First-principles data

When a near-interface O interstitial at Al2SiO5 on GaN(0001) (1.3 Å into the amorphous Al2SiO5 from interface 2, the N face, (000-1), of GaN against Al2SiO5, bonded to 2 Al + 1 Si at charge +2, bonded to 3 Al at charge -2) is calculated with HSE06 (remark: one site in one model; a metastable level; the defect moves or rebonds away from this site; its depth differs with its charge; this method missed its lab check), the (0/-1) charge transition level above the VBM of GaN is 2.75 eV, the depth of the (0/-1) level below the GaN conduction band minimum is 0.46 eV, the thermodynamic transition level ε(0/-1) relative to the valence band maximum of amorphous Al2SiO5 is 3.68 eV and the Ec − E(0/-1), amorphous Al2SiO5 is 2.04 eV. When V_N near the SiO2/GaN interface on the polar faces of GaN (3.2 Å into the GaN from interface 2, the N face, (000-1), of GaN against SiO2, at a site bonded to 4 Ga) is calculated with HSE06 (remark: one site in one model; a metastable level; this method missed its lab check), the (+1/0) charge transition level above the VBM of GaN is 3.03 eV, the depth of the (+1/0) level below the GaN conduction band minimum is 0.18 eV, the thermodynamic transition level ε(+1/0) relative to the valence band maximum of amorphous SiO2 is 4.10 eV, the Ec − E(+1/0), amorphous SiO2 is 3.37 eV, the (0/-1) charge transition level above the VBM of GaN is 2.92 eV and the depth of the (0/-1) level below the GaN conduction band minimum is 0.29 eV. We ran HSE06 on a N_3≡As configuration, As substituting for the dangling-bond Si, near the interface of Si3N4 on the polar GaN faces (1.0 Å into the amorphous Si3N4 from interface 2, the N face, (000-1), of GaN against Si3N4) (remark: one site in one model; one charge is only metastable; the glass itself may hold the carrier; includes a wider rearrangement of the stack; this method missed its lab check) and found that its (+1/0) charge transition level above the VBM of GaN is 0.28 eV. We ran HSE06 on an O vacancy with 2 H atoms added near the interface between Al2O3 and GaN(0001) (2.7 Å into the amorphous Al2O3 from interface 1, the Ga face, (0001), of GaN against Al2O3) (remark: one site in one model; a metastable level; the passivant doesn't stay bonded at the defect; includes a wider rearrangement of the stack; the defect moves or rebonds away from this site; this method missed its lab check) and found that its (+4/+3) charge transition level above the VBM of GaN is 2.48 eV.